P replacing Cu at the (211) twin in θ CuAl₂ (one solute atom per 0.74 nm²) was studied in r²SCAN (remark: not checked against measurements), where its Rice-Wang change in cleavage work per impurity atom (negative when embrittling), impurity at its minimum-energy site on either cleaved surface equals -1.47 eV, its solute-induced change in work of separation, with the solute at its most stable site on either fracture surface equals -0.32 J/m^2 and its free surface segregation energy E_seg (bulk CuAl₂ substitutional reference, solute in its lowest-energy site on either fracture surface, exothermic negative) equals -1.69 eV.
An O atom (bonded to 1 In, 1 Ga and 2 Zn at 1.83 to 2.32 Å) in amorphous InGaZnO₄ (a-InGaZnO₄) (defect-free, quenched sample 4) was studied in HSE06 on r2SCAN geometries (remark: such values missed their lab check; a learned potential made the glass), where its ¹⁷O C_Q equals -2.95 MHz.